First-principles data

Q: What does MEAM (force field) give for Mn4Cr3 [I4/mmm, No. 139]?
A: The lowest Γ-point phonon frequency excluding acoustic modes (imaginary reported as negative) is 104.0 cm⁻¹.

Q: What does vdW-DF give for AsS2 [C2/m]?
A: The electron effective mass m* is 0.56 m₀.

Task: estimate the MACE-MPA-0 (machine-learned potential) result for Mg4AuCu2Ga [R-3m].
Answer: formation energy -0.2 eV per atom

Q: What does MACE-MPA-0 (machine-learned potential) give for IrBaK2O5 [Immm, No. 71] (+1% biaxial strain in the (001) plane, other dimensions held)?
A: The strain energy E_s is 1.716 meV/atom and the average in-plane normal stress (+ tensile, − compressive) is 1.594 GPa.

Q: What does BEEF-vdW give for VTe2 [P63mc, No. 186] (+1.5% biaxial strain in the (0001) plane)?
A: The density of states within about 0.2 eV of the Fermi energy is 0.861 states/eV per atom, the DOS spin polarization near E_F is 78.41 % and the maximum site-projected spin moment is 1.395 μB.

Task: estimate the PET-MAD-S 1.6 (machine-learned potential) result for Al3Ga4As7 [R3, No. 146].
Answer: arithmetic mean of the Voigt and Reuss shear moduli 40.26 GPa, VRH-averaged elastic modulus E 100.5 GPa, Poisson's ratio (Voigt–Reuss–Hill average) 0.248, Vickers hardness (empirical model) 6.079 GPa, v_L (polycrystal) 5.120 km s⁻¹ and speed of sound (shear waves, polycrystal) 2.962 km s⁻¹

Task: estimate the r2SCAN+D3(BJ) result for C2H7N3O2 [P-1, No. 2] (-1.2% biaxial strain in the (010) plane).
Answer: calculated smallest direct gap 4.015 eV

Task: estimate the PBEsol+DMFT result for AlMnRuZr [F-43m, No. 216] (+1.6% uniaxial strain along [001]).
Answer: long-time d-shell moment in the paramagnet (maximum over sites) 2.262 μB and largest instantaneous d-shell magnetic moment 2.756 μB

Task: estimate the PBEsol result for MgPb3S4 [P4/mmm, No. 123] (+3% biaxial strain in the (001) plane) (remark: doubtful: the gap is so narrow that the bands may be inverted).
Answer: electron effective mass m* 0.15 m₀

Q: What does MS-B86bl give for In5AgLa [P4/mmm, No. 123] (-0.75% biaxial strain in the (001) plane)?
A: The density of states within about 0.2 eV of the Fermi energy is 0.426 states/eV per atom.

Q: What does WC give for Zn4CdMgO6 [P3, No. 143] (remark: doubtful: it includes the strain energy of another functional's geometry)?
A: The formation energy is -1.6 eV per atom.

Task: estimate the SevenNet-0 (machine-learned potential) result for IrSr2O4 [P2/m, No. 10].
Answer: arithmetic mean of the Voigt and Reuss shear moduli 32.41 GPa, VRH-averaged elastic modulus E 84.95 GPa, Poisson's ratio (Voigt–Reuss–Hill average) 0.310, v_L (polycrystal) 4.451 km s⁻¹, speed of sound (shear waves, polycrystal) 2.334 km s⁻¹ and elastic Debye temperature θ_D 301.1 K